Computed values

1. La3Rh2Pt7 [C2/m]: hybrid DFT (HSE06) DOS within ~0.4 eV of EF 0.520 states/eV per atom
2. NaSc2BiO6 [R3], neutral Na on the Bi site, 40-atom cell, from the pure elements: rev-vdW-DF2 (remark: doubtful: it includes the strain energy of another functional's geometry) defect formation energy 5.28 eV
3. Nb3W [R-3m], neutral vacancy on the Nb sublattice, 32-atom cell: r2SCAN+SOC DOS within ~0.4 eV of EF 1.018 states/eV per atom
4. Lu2Si2O7 [P21/c], neutral He at an interstitial site, 44-atom cell, from the pure elements: DFT-PBEsol defect formation energy 0.76 eV
5. Pt5Se9Te [P1], neutral Se vacancy (site 2 of 9), 30-atom cell: DFT (LDA) DOS within ~0.4 eV of EF 0.314 states/eV per atom
6. ScRhGe [Pnma], Ti atom occupying a Sc lattice site, 1 in 8: WC DOS within ~0.4 eV of EF 0.549 states/eV per atom
7. L12 Ni3Fe, Ru atom occupying a Ni lattice site, 1 in 24: WC DOS within ~0.4 eV of EF 0.936 states/eV per atom, near-EF spin polarization -46.00 %, total magnetic moment per cell 36.9 Bohr magnetons, maximum local spin moment 2.828 Bohr magnetons
8. Cs4KH5(11-20) [R-3m], 8.6 Å film: DFT-PBEsol IP 2.99 eV
9. CsHg2GaSe4(100) [I222], 13.3 Å film: hybrid DFT (HSE06) average distance from each atom to its closest neighbor 2.593 Å, slab thickness between the outermost nuclei 13.23 Å, shortest nearest-neighbor distance 2.411 Å
10. Cu2CdSnTe4 [I-42m]: HSE12s calculated ε(lowest unoccupied) − ε(highest occupied) 0.883 eV
11. Mo4AlGeC2 [Amm2]: PET-MAD-S 1.6 (machine-learned potential) V/N 13.4 A^3/atom
12. K3BP2(110) [C2/c], 12.3 Å film: r2SCAN+D3(BJ) IP 2.92 eV
13. Ca3As2P [P-62m], neutral vacancy on the Ca sublattice (site 2 of 2), 36-atom cell, from the pure elements: hybrid DFT (HSE06) (remark: doubtful: it includes the strain energy of another functional's geometry) defect formation energy 4.59 eV
14. In5Ga2Sb7 [I-4m2], S atom occupying a Sb lattice site (site 3 of 4), 1 in 14: r2SCAN+SOC (remark: doubtful: it includes the strain energy of another functional's geometry) ΔE_sub -0.06 eV
15. Au2Zn3(100) [Fdd2], 9.2 Å film: AM05 vacuum work function 4.62 eV
16. Sn2Si3GeSe12 [P1]: hybrid DFT (HSE06) alloy formation enthalpy from the C2/c parent compounds SnGe2Se6 and SnSi2Se6 -0.282 meV/atom
17. Pd8GaGe2(001) [Immm], 11.6 Å film: MS1 DOS within ~0.2 eV of EF 0.455 states/eV per atom
18. Zr3Pd4P2As2 [I-42m]: rSCAN (remark: doubtful: it includes the strain energy of another functional's geometry) formation energy per atom -0.81 eV atom⁻¹
19. CoNiCu4(010) [Cm], 7.4 Å film: DFT (r2SCAN) DOS within ~0.2 eV of EF 0.521 states/eV per atom, near-EF spin polarization -25.20 %, maximum local spin moment 2.069 Bohr magnetons
20. InAl2As2Sb [I-4m2], Si atom occupying an As lattice site, 1 in 10: hybrid DFT (HSE06) calculated max. energy gap near EF 1.327 eV, calculated ε(lowest unoccupied) − ε(highest occupied) 0.000 eV
21. MgHgSe2 [Pmn21]: PET-OMAD-S (machine-learned potential) V/N 27.4 A^3/atom
22. Ta2NbWC2 [P3m1], neutral Nb on the W site, 24-atom cell: hybrid DFT (HSE06) DOS within ~0.4 eV of EF 0.271 states/eV per atom
23. PtNb2S6, neutral S vacancy (site 1 of 3) in a sheet, 27-atom cell: hybrid DFT (HSE06) DOS within ~0.4 eV of EF 0.168 states/eV per atom
24. Na2PbMnCl6 [R3], Br atom occupying a Cl lattice site (site 1 of 2), 1 in 24: hybrid DFT (HSE06) calculated max. energy gap near EF 4.456 eV, calculated ε(lowest unoccupied) − ε(highest occupied) 4.456 eV, total magnetic moment per cell 20 Bohr magnetons, maximum local spin moment 4.629 Bohr magnetons
25. MgCd5S6 [P3m1], neutral vacancy on the Cd sublattice (site 3 of 5), 48-atom cell, from the pure elements: SevenNet-l3i5 (machine-learned potential) defect formation energy 3.09 eV
26. BeHg2Te3 [P1]: hybrid DFT (HSE06) calculated max. energy gap near EF 0.819 eV, calculated ε(lowest unoccupied) − ε(highest occupied) 0.819 eV
27. ZrTiPdIn [P4mm], neutral Zr on the In site, 32-atom cell: DFT (LDA) DOS within ~0.4 eV of EF 1.095 states/eV per atom
28. red lead (Pb3O4), Ag atom occupying a Pb lattice site (3-fold site), 1 in 12: DFT (LDA) (remark: doubtful: it includes the strain energy of another functional's geometry) ΔE_sub 3.19 eV
29. Nb12Ga6BC5 [P-31m]: DFT-PBEsol DOS within ~0.4 eV of EF 0.389 states/eV per atom
30. Ti2Ni [Fd-3m], Ga substituting for Ni, 1 in 8: r2SCAN+rVV10 DOS within ~0.4 eV of EF 1.183 states/eV per atom
31. Mg2Zn5S6Se [R3m], Cu substituting for Zn (site 5 of 5), 1 in 15: DFT (r2SCAN) (remark: doubtful: the moment doesn't fit the electron count, so bands are partly filled on this k-mesh) total magnetic moment per cell 0.745 Bohr magnetons, maximum local spin moment 0.277 Bohr magnetons
32. K2HgTe2 [C2/m]: PET-OMat-S (machine-learned potential) formation energy per atom -0.75 eV atom⁻¹